Calculated properties

PBE+D3(BJ) run on tetragonal LiSbSe₂ (#129), ultrathin sheet, 1-layer finished: nearest-neighbor distance averaged over all atoms = 2.668 Å, thickness between the outermost atoms = 8.641 Å, a-axis length = 3.981 Å
GGA-PBE run on trigonal CdHgSTe (#156), (112̄0)-oriented surface, 8.9-Å-thick slab finished: ionization potential (IP) = 5.53 eV
PBE+D2 run on cadmium oxide, thin (110)-oriented layer, approximately 14 Å thick, with Cu on the outermost Cd sites finished: density of electronic states g(E) within roughly 0.2 eV on either side of the Fermi level = 0.320 states/eV per atom
HSE06 hybrid DFT run on trigonal Sc₂GaN₃ (#164), In_Sc defect, 1 of 8 replaced finished: theoretical maximum gap around the Fermi energy = 2.275 eV, theoretical HOMO-LUMO gap = 2.275 eV
r2SCAN meta-GGA run on monoclinic ordered Ta₀.₅Nb₀.₅Al₃ (#12) finished: mean atomic volume = 15.7 Å³ per atom
PBE+D3(BJ) run on Ga4TeSe2S (P3m1), neutral Ga interstitial, 32-atom cell, from the pure elements (remark: doubtful) finished: formation energy = 1.24 eV
GGA-PBE run on SnGeTe₃Se, ultrathin sheet (remark: doubtful: the cell and its end members may not have kept one structure) finished: mixing energy relative to isostructural SnGeSe₄ and SnGeTe₄ sheets = 21.34 meV per atom
PBE+U run on wurtzite zinc selenide, (101̄0)-oriented surface, 13.8-Å-thick slab finished: theoretical band gap Eg = 2.02 eV; vs experimental value: bulk ZnSe (wurtzite, P63mc): band gap = 2.83 eV (300 K, direct)